Simulation summary

When a H_{i} center in InSnI3 in R-3 is calculated with the study of a defect (r2SCAN+rVV10, against HSE06's band edges), the defect formation enthalpy at mid-gap E_F under the growth conditions most favourable to the defect is 0.94 eV.